First-principles data

Formula & Space group & Case & Method & Volume [Å³ per atom] \\
\hline
NbTiPb$_2$O$_6$ & P4/mmm, No. 123 & (001) plane strained biaxially by +2% & SCAN+rVV10 & 13.0 \\
Ba$_2$Se$_2$S & P$\bar{1}$, No. 2 & - & TM & 32.3 \\